Calculated properties

TiNb2Ge (space group Cmcm) | WC | near-Fermi-level density of states (DOS, window half-width ≈ 0.2 eV): 0.778 states/eV per atom
ordered ZnAl1.5Ga0.5Te4 (space group C2, no. 5) | PBEsol | mean atomic volume: 29.8 Å3/atom
Bi2Al3P3S3 (space group Pmm2, no. 25) | PBEsol | formation energy per atom: -0.32 eV per atom
ZrVW (space group Imma, no. 74), ε_[001] = +1.2%, uniaxial | PBEsol | mean atomic volume: 17.1 Å3/atom
Pd2PTe3 (space group P-3m1, no. 164) | MACE-MPA-0 (machine-learned potential) | lowest zone-center optical phonon frequency (negative if imaginary): 44.91 1/cm
Ru3Pt2NiAl2 (space group P4/mmm, no. 123) | LAK | near-Fermi-level density of states (DOS, window half-width ≈ 0.2 eV): 0.930 states/eV per atom
CH3N3O2S (space group P-1, no. 2), under an applied pressure of 1.5 GPa | r2SCAN+D3(BJ) (remark: without LO-TO splitting) | top zone-centre optical mode: 3196 1/cm
CoAgAl2 (space group Fm-3m) | SCAN | near-Fermi-level density of states (DOS, window half-width ≈ 0.2 eV): 0.573 states/eV per atom | avg. Fermi velocity vF: 5.228 10⁵ m/s
NaLiPb2S3 (space group Cm, no. 8) | PBEsol | arithmetic mean of the Voigt and Reuss shear moduli: 15.05 GPa | Young's modulus E in the Hill approximation: 36.98 GPa | Poisson's ratio (Voigt–Reuss–Hill average): 0.229 | longitudinal sound velocity vl (polycrystalline): 2.919 km s⁻¹ | polycrystalline shear wave velocity: 1.731 km s⁻¹
BSe (space group P-3m1, no. 164) | HSE06+BSE | exciton binding energy (lowest direct state): 0.261 eV | lowest optically allowed excitonic transition energy: 3.637 eV | onset energy of strong light absorption (abs. coeff. 10/μm): 3.502 eV | spectral reflectance at 589 nm: 23.66 % | real refractive index (589 nm): 2.894
TaNb2TiCo8 (space group P3m1, no. 156) | PBEsol | mean atomic volume: 12.1 Å3/atom
WAlSe4 (space group Cmmm, no. 65) | PBEsol | mean atomic volume: 21.9 Å3/atom
FeCo2Zn3 (space group Cmmm, no. 65) | PET-OMat-S (machine-learned potential) | formation energy per atom: 0.02 eV per atom
Ni2Ge (space group P4/nmm, no. 129), +1% (001) biaxial strain | MACE-MPA-0 (machine-learned potential) | strain energy per atom: 1.802 meV atom⁻¹ | average in-plane stress (tensile positive): 2.269 GPa
chalcopyrite ZnSiP2 | r2SCAN | unit cell dimension a: 5.374 angstrom | cell length c: 10.46 angstrom | D_calc: 3.418 g/cm3 | average nearest-neighbor distance: 2.280 angstrom; vs expt.: a = 5.4, c = 10.441 Å (chalcopyrite, 298 K), density 3.39 g/cm³ (X-ray)
Cu2CdSnTe4 (space group I-4) | r2SCAN | relative energy vs. I-42m ordering: 3.428 meV atom⁻¹
V2PdCu (space group P4/mmm, no. 123) | HSE06 (remark: without LO-TO splitting) | top zone-centre optical mode: 260 1/cm
Sc2Hf3N4 (space group P-3m1) | HSEsol | near-Fermi-level density of states (DOS, window half-width ≈ 0.2 eV): 0.221 states/eV per atom
wurtzite CdTe | rSCAN | average electron effective mass: 0.09 mₑ; vs expt.: CdTe (F-43m): electron mass 0.11 m_e (density-of-states)
TiVO4 (space group I-4m2) | SevenNet-l3i5 (machine-learned potential) (remark: without LO-TO splitting) | top zone-centre optical mode: 489 1/cm
AgGaSO (space group P1, no. 1), P1 configuration, 60% heteroatomic pairs | PBEsol (remark: doubtful: a label or description may not fit the structure that was computed) | onset energy of strong light absorption (abs. coeff. 10/μm): 2.477 eV | spectral reflectance at 589 nm: 23.42 % | real refractive index (589 nm): 2.855 | Im(ñ) at 589 nm: 0.225 | real refractive index (193 nm): 2.212 | Im(ñ) at 193 nm: 1.520
W2FeB2 (space group P4/mbm, no. 127) | PBEsol | near-Fermi-level density of states (DOS, window half-width ≈ 0.2 eV): 0.501 states/eV per atom | degree of spin polarisation around EF: -43.48 % | highest spin magnetic moment among all atomic sites: 1.512 μB | orbital moment of the most magnetic element: 0.106 μB
PdInSn (space group R3m, no. 160) | revTPSS (remark: doubtful: it includes the strain energy of another functional's geometry) | formation energy per atom: -0.26 eV per atom
NaLaHf2O6 (space group P4/mmm, no. 123) | MACE-MPA-0 (machine-learned potential) | compression modulus: 173 GPa